Simulation summary

Compound & Symmetry & Case & Method & Remark & Energy of substitution [eV] \\
\hline
PbB2Se4 & I422 & P substituting for Se, 1 in 16 & r2SCAN+rVV10 & - & 1.58 \\
Nb2W2Ge3Si5 & Pmm2 & As substituting for Ge (site 2 of 3), 1 in 6 & GGA-PBEsol & - & -0.15 \\
W5MoN6 & P3m1 & Ta substituting for W (site 5 of 5), 1 in 20 & SG4 & doubtful: it includes the strain energy of another functional's geometry & -1.02 \\
KNaCuAs & P21/m & Zn substituting for Cu, 1 in 8 & PET-OMat-S+D3(BJ) (machine-learned potential) & - & 0.17 \\
MgAg2GeS4 & I-4 & Se substituting for S, 1 in 16 & MS0 & doubtful: it includes the strain energy of another functional's geometry & 0.26 \\
rhombohedral BaTiO3 & R3m & Br substituting for O, 1 in 21 & r2SCAN+rVV10 & doubtful: the cell isn't fully relaxed & 4.99 \\
Sc3Ru2Co & C2/m & Mo substituting for Ru, 1 in 8 & HSE & - & 2.63 \\
lutetium stannate & Fd-3m & yttrium on the lutetium site, 1 in 8 & r2SCAN+rVV10 & doubtful: it includes the strain energy of another functional's geometry & -0.33 \\